Calculated properties

crystal  space group  functional  ρλ along the worst axis [×10⁻¹⁶ Ω m²]
Ti4AlC2Bi  P-6m2  r2SCAN meta-GGA  57.1